We ran r2SCAN on a neutral Hf-on-Sr antisite in Sr2HfTiO6 [C2/m] (30-atom cell) and found that its net spin moment of the cell is 2 μB and its largest spin moment on one atom is 0.675 μB.

We ran r2SCAN+rVV10 on Cu-site Ti (TiCu) in CuBC4N4 [P-43m] (1 out of 4) and found that its net spin moment of the cell is 3 μB and its largest spin moment on one atom is 1.206 μB.

When a neutral Rb vacancy (8-fold site) in Rb3PtH5 [P4/mbm] (36-atom cell) is calculated with r2SCAN+D3(BJ)-ATM, the net spin moment of the cell is 1 μB and the largest spin moment on one atom is 0.267 μB.

When a neutral Al vacancy (VAl) (site 2 of 3) in Al3In3N4P2 [P1] (simulation box of 24 atoms) is calculated with LAK, the net spin moment of the cell is 1 μB and the largest spin moment on one atom is 0.290 μB.

We ran PBEsol on Fe substituting for In in hexagonal InGaO3 [P63/mmc] (1 in 6) and found that its net spin moment of the cell is 4.997 μB and its largest spin moment on one atom is 4.042 μB.

When Li substituting for Cu (site 1 of 2) in La3Cu2BiO8 [P4mm] (1 in 4) is calculated with PBEsol, the net spin moment of the cell is 0.000 μB and the largest spin moment on one atom is 0.000 μB.

When N-site Ge (GeN) in ZnBa3N2O [P4/mmm] (1 out of 8) is calculated with r2SCAN, the net spin moment of the cell is 1 μB and the largest spin moment on one atom is 0.165 μB.

When Hf-site Lu (Lu_Hf) in hafnium vanadium oxide (HfV2O7) [Pa-3] (1 out of 4) is calculated with PBEsol, the net spin moment of the cell is 1 μB and the largest spin moment on one atom is 0.053 μB.

When Au substituting for Ge (site 2 of 3) in CaGeO3 wollastonite [P-1] (1 in 6) is calculated with r2SCAN+rVV10, the net spin moment of the cell is 1 μB and the largest spin moment on one atom is 0.493 μB.

When a neutral Br vacancy (VBr) (site 2 of 2) in cesium potassium bromide (CsK2Br3) [Immm] (simulation box of 30 atoms) is calculated with PBEsol (remark: doubtful: the moment doesn't fit the electron count, so bands are partly filled on this k-mesh), the net spin moment of the cell is 0.750 μB and the largest spin moment on one atom is 0.006 μB.

When Al-site Ge (GeAl) in calcium aluminum selenide (Ca2Al2Se5) [P-3m1] (1 out of 8) is calculated with r2SCAN+D3(BJ) (remark: doubtful: the moment doesn't fit the electron count, so bands are partly filled on this k-mesh), the net spin moment of the cell is 0.556 μB and the largest spin moment on one atom is 0.113 μB.

When Si-site Rh (RhSi) in Si2CN4 [Aea2] (25% Rh substitution) is calculated with WC, the net spin moment of the cell is 0.998 μB and the largest spin moment on one atom is 0.367 μB.

When O-site N (NO) (site 2 of 3) in zirconium molybdenum oxide (ZrMoO5) [C2/c] (5% N substitution) is calculated with r2SCAN, the net spin moment of the cell is 1 μB and the largest spin moment on one atom is 0.738 μB.

When vanadium-site Sb (Sb_V) in VWMoMn intermetallic [F-43m] (1 out of 8) is calculated with WC (remark: doubtful: the moment doesn't fit the electron count, so bands are partly filled on this k-mesh), the net spin moment of the cell is 2.155 μB and the largest spin moment on one atom is 0.694 μB.

We ran LDA on a neutral Al vacancy (VAl) (site 3 of 4) in AlGaTeSe [P3m1] (simulation box of 48 atoms) (remark: doubtful) and found that its net spin moment of the cell is 0.363 μB and its largest spin moment on one atom is 0.047 μB.

When a neutral As vacancy (VAs) in Nowotny–Juza ZnLiAs (simulation box of 48 atoms) is calculated with r2SCAN+D4 (remark: doubtful), the net spin moment of the cell is 0.337 μB and the largest spin moment on one atom is 0.018 μB.

We ran LDA on Zn-site Ga (GaZn) (site 1 of 5) in Zn5CdSSe5 [P3m1] (1 out of 15) (remark: doubtful: the moment doesn't fit the electron count, so bands are partly filled on this k-mesh) and found that its net spin moment of the cell is 0.875 μB and its largest spin moment on one atom is 0.267 μB.

When Ti-site Lu (LuTi) in MgAgAs-type PtTiGe (1 out of 8) is calculated with mBEEF (remark: doubtful: the moment doesn't fit the electron count, so bands are partly filled on this k-mesh), the net spin moment of the cell is 0.545 μB and the largest spin moment on one atom is 0.071 μB.

We ran PBEsol on Pd-site Cu (CuPd) in PdK2F3Cl [Amm2] (1 out of 4) and found that its net spin moment of the cell is 1 μB and its largest spin moment on one atom is 0.624 μB.

When a neutral W vacancy (Vac_W) (next to 6 Se) in VW3S4Se4 [P3m1] (simulation box of 36 atoms) is calculated with HSE12, the net spin moment of the cell is 3.786 μB and the largest spin moment on one atom is 1.203 μB.

We ran PBEsol on Sc substituting for Ti in ilmenite NiTiO3 [R-3] (1 in 8) (remark: not the ground state) and found that its net spin moment of the cell is 15 μB and its largest spin moment on one atom is 1.485 μB.

We ran TASK on Mn substituting for Li in KLi2As [Pmmn] (1 in 32) and found that its net spin moment of the cell is 4 μB and its largest spin moment on one atom is 4.012 μB.

We ran LDA on Cu-site Hg (HgCu) in chalcopyrite AlCuS2 (6.25% Hg substitution) (remark: doubtful: the moment doesn't fit the electron count, so bands are partly filled on this k-mesh) and found that its net spin moment of the cell is 0.745 μB and its largest spin moment on one atom is 0.184 μB.

We ran r2SCAN+rVV10 on O-site Ge (Ge_O) (site 1 of 2) in trirutile VTa2O6 (1 out of 24) (remark: not the ground state) and found that its net spin moment of the cell is 12 μB and its largest spin moment on one atom is 2.273 μB.